Simulation summary

| Compound | Symmetry | System | Method | Remark | Result |
|---|---|---|---|---|---|
| tetragonal Fe3Co2 | I4/mmm, No. 139 | neutral Fe_Co, 25-atom cell | PBEsol | - | density of states within about 0.4 eV of the Fermi energy 0.742 states/eV per atom; electron spin polarization in an energy window around EF -41.53 %; total spin magnetic moment of the cell 57.22 μB; maximum atom-resolved spin moment 2.728 μB |
| Sc3Pd2In4 | P3 | Hf substituting for Sc, 1 in 9 | HSE06 | - | density of states within about 0.4 eV of the Fermi energy 0.290 states/eV per atom |
| tetragonal Ca2GaBi4 | I4/mmm, No. 139 | neutral V_Bi, 28-atom cell | MS0 | - | density of states within about 0.4 eV of the Fermi energy 0.399 states/eV per atom |
| monoclinic PtPd3Ni4Si8 | Pm, No. 6 | neutral V_Si (site 5 of 6), 32-atom cell | r2SCAN | - | density of states within about 0.4 eV of the Fermi energy 0.249 states/eV per atom |
| cubic MgCd3Ge2 | Pn-3m, No. 224 | - | r2SCAN | - | density of states within about 0.4 eV of the Fermi energy 0.165 states/eV per atom; excess enthalpy over a mechanical mixture of Fm-3m Mg2Ge and Fm-3m Cd2Ge -2.885 meV atom⁻¹ |
| hexagonal YOs3B2 | P6/mmm, No. 191 | neutral Os_Y, 36-atom cell | rev-vdW-DF2 | - | density of states within about 0.4 eV of the Fermi energy 0.560 states/eV per atom |
| hexagonal tantalum digermanide | P6_222, No. 180 | Na_Ta, 16.7% Na | r2SCAN+SOC | - | density of states within about 0.4 eV of the Fermi energy 0.319 states/eV per atom |
| rhombohedral BaCuZn2 | R-3m, No. 166 | - | HSE06 | - | density of states within about 0.4 eV of the Fermi energy 0.529 states/eV per atom |
| tetragonal BaSr5Mg4 | P4/mmm, No. 123 | - | r2SCAN | - | density of states within about 0.4 eV of the Fermi energy 1.010 states/eV per atom |
| tetragonal Nb2VSi2 | P4/mbm, No. 127 | neutral Vac_Nb, 30-atom cell | HSE12s | - | density of states within about 0.4 eV of the Fermi energy 0.394 states/eV per atom |
| ZrMnRh2 | Fm-3m | neutral Rh-on-Zr antisite, 32-atom cell | LDA | - | density of states within about 0.4 eV of the Fermi energy 0.633 states/eV per atom; electron spin polarization in an energy window around EF -0.78 %; total spin magnetic moment of the cell 36.84 μB; maximum atom-resolved spin moment 3.765 μB |
| cubic BaNbO3 | - | Ti_Nb, 25% Ti | r2SCAN | - | density of states within about 0.4 eV of the Fermi energy 0.260 states/eV per atom |
| rhombohedral CaMo6S8 | R-3, No. 148 | Te_S (next to 1 Ca and 3 Mo), 1 in 16 | PBEsol | doubtful: the average over energy may be far from the value at the Fermi level itself, and can even change the other way | density of states within about 0.4 eV of the Fermi energy 0.508 states/eV per atom |
| Fe4CoAl | P4/mmm | neutral Fe vacancy (14-fold site), 24-atom cell | r2SCAN | - | density of states within about 0.4 eV of the Fermi energy 0.532 states/eV per atom; electron spin polarization in an energy window around EF -41.26 %; total spin magnetic moment of the cell 45.54 μB; maximum atom-resolved spin moment 2.966 μB |
| Hf10VSnSb4 | C2 | Bi substituting for Sb, 1 in 8 | rev-vdW-DF2 | - | density of states within about 0.4 eV of the Fermi energy 0.811 states/eV per atom |
| 1T-niobium(IV) sulfide | P-3m1, No. 164 | Cu_Nb, 1 in 9 | r2SCAN+D3(BJ) | - | density of states within about 0.4 eV of the Fermi energy 0.403 states/eV per atom |